Simulation summary

Crystal	Space group	System	Theory	Remark	Result
hexagonal ordered Zr$_{2}$Se$_{0.5}$S$_{0.5}$	P$\bar{6}$m2, No. 187	-	PBEsol+SOC	doubtful: the average over energy may be far from the value at the Fermi level itself, and can even change the other way	DOS near E$_{F}$ (about ±0.2 eV) 0.539 states/eV per atom
tetragonal Au1 Pd1 Si2 Sr1	I$\bar{4}$m2, No. 119	[110] axis strained by +2.4%, remaining dimensions unchanged	rev-vdW-DF2	-	DOS near E$_{F}$ (about ±0.2 eV) 0.449 states/eV per atom; elastic strain energy 4.082 meV per atom; uniaxial tensile stress (negative in compression) 2.827 GPa
tetragonal Cu1 Rh5	P4/mmm, No. 123	pressurized to 8 GPa	DFT (r2SCAN)	-	DOS near E$_{F}$ (about ±0.2 eV) 1.208 states/eV per atom
tetragonal Cu1 Ge1 P2	I$\bar{4}$2d, No. 122	ε$_{biax}$ = +1% in the (001) plane	TASK	-	DOS near E$_{F}$ (about ±0.2 eV) 0.482 states/eV per atom
orthorhombic ordered Hf$_{0.25}$Ti$_{0.75}$C	Cmmm, No. 65	-	LAK	-	DOS near E$_{F}$ (about ±0.2 eV) 0.121 states/eV per atom
HfFe5	F-43m	-	DFT (PBEsol)	-	DOS near E$_{F}$ (about ±0.2 eV) 0.869 states/eV per atom; spin polarisation near the Fermi level -21.84 %; isotropic shear modulus μ (Hill approximation) 92.71 GPa; Hill Young's modulus E$_{H}$ 239.1 GPa; C$_{11}$ 294.6 GPa; C$_{12}$ 136.4 GPa
tetragonal Sc1 Si1 Zr2	I$\bar{4}$m2, No. 119	-	DFT (r2SCAN)	-	DOS near E$_{F}$ (about ±0.2 eV) 0.894 states/eV per atom; mean Fermi speed 2.696 10⁵ m/s; intraband plasma frequency ω$_{p}$ (isotropic average) 3.199 eV; intraband plasma energy for polarisation parallel to the basal plane 3.573 eV; Drude ħω_p (c-axis component) 2.272 eV; orientation-averaged ρλ product 13.95 10⁻¹⁶ Ω m²
cubic Cd6 N1 Si2	Fm$\bar{3}$m, No. 225	-	DFT (PBEsol)	-	DOS near E$_{F}$ (about ±0.2 eV) 0.345 states/eV per atom; isotropic shear modulus μ (Hill approximation) 10.26 GPa; Hill Young's modulus E$_{H}$ 29.52 GPa; C$_{11}$ 106.8 GPa; C$_{12}$ 65.63 GPa; C$_{44}$ 6.19 GPa